First-principles data

AgCu5 in Cmmm, Au substituting for Cu (site 2 of 3), 1 in 30; r2SCAN; lattice constant a 3.672 Å; lattice constant b 11.03 Å; lattice constant c 3.740 Å; mean distance from the doped site to its 12 nearest neighbours 2.661 Å; change in volume per atom 1.509 %
La2GeS5 in Pbam; PBEsol; bulk modulus 84 GPa
RhSn2 in I4/mcm, Re substituting for Sn, 1 in 16; LDA; density of states within about 0.4 eV of the Fermi level 0.531 states/eV per atom
CsHgTlCl6 (cesium mercury thallium chloride) in P312, (11-20) surface, 13.7 Å thick; rev-vdW-DF2; calculated smallest direct gap 2.360 eV
CdHgSSe in P3m1, (11-20) surface, 8.5 Å thick; HSEsol; calculated smallest direct gap 2.016 eV
Pd-Cu-Sn compound Pd5CuSn2 in Pbam, neutral Pd vacancy defect (site 3 of 3), 32 atoms per supercell; HSE06; density of states within about 0.4 eV of the Fermi level 0.305 states/eV per atom
Ca-La-Zn compound CaLaZn in I4mm, (110) surface, 7.6 Å thick; r2SCAN+SOC; density of states within about 0.2 eV of the Fermi level 0.948 states/eV per atom
Ti-Ni-Cu compound TiNi2Cu in Pmmn; optPBE-vdW (remark: doubtful: it includes the strain energy of another functional's geometry); formation energy -0.34 eV/atom
Co-Pt-Ni compound CoPtNi5 in R3m; EAM (force field); volume 11.5 Å³/atom
Sb4Te3 in R-3m; HSE06 (remark: doubtful); calculated widest gap near the Fermi level 0.311 eV; calculated gap between filled and empty levels 0.311 eV
Sr6S5Se in C2/m, (010) surface, 12.7 Å film; v2-sregTM; electron affinity 1.92 eV
CaH2CdO2Cl2 in P3m1, neutral Ca antisite on the Cd site, 32 atoms per supercell; HSE06; mean outward shift of the defect site's first shell of neighbours 0.113 Å; largest shift of a host atom 0.260 Å
Co2Hf3Ge4 (cobalt hafnium germanide) in C2/m; PBEsol; lowest optical phonon at the zone centre (negative if imaginary) 54.91 cm⁻¹
Mg2STe in R3m, (11-20) surface, 6.4 Å film; PBEsol+SOC; calculated smallest direct gap 2.248 eV
MgNiAu6 in P4/mmm; r2SCAN; lattice constant a 5.728 Å; lattice constant c 4.024 Å
B20 CoSi in P213, In substituting for Co, 1 in 16; HSE06; calculated gap between filled and empty levels 0.000 eV
YCuP (yttrium copper phosphide) in I41md; r2SCAN; volume 17.5 Å³/atom
Sn2ZrF8 (tin zirconium fluoride) in C2/m, Bi-on-Sn substitution, 1 in every 6 substituted; r2SCAN+rVV10; net spin moment of the cell 1 μB
CdTe (cadmium telluride) in Pnma, (001) surface, 15.3 Å thick; HSE06; calculated smallest direct gap 1.912 eV; vs measured: bulk CdTe (zinc blende, F-43m): band gap 1.5 eV
tetragonal SrTiO3, Zn-on-Ti substitution, 1 in every 8 substituted; r2SCAN; net spin moment of the cell 2 μB; largest spin moment on one atom 0.188 μB
WMoCrC3 (tungsten molybdenum chromium carbide) in P3m1, neutral W antisite on the Mo site, 24-site supercell, all Δμ = 0 relative to the elemental phases; r2SCAN; formation energy -0.03 eV
Pd-Au-Zn compound PdAu8Zn6 in R-3, (0001) surface, 10.6 Å thick; SOGGA; calculated band gap 0.00 eV
Ti4GaC2Se in P-6m2, (11-20) surface, 7.8 Å thick; r2SCAN+D3(BJ)-ATM; density of states within about 0.2 eV of the Fermi level 0.625 states/eV per atom
Ru-Sn compound Ru3Sn7 in Im-3m, Pd-on-Ru substitution, 1 in every 12 substituted; r2SCAN+rVV10; substitution energy -0.79 eV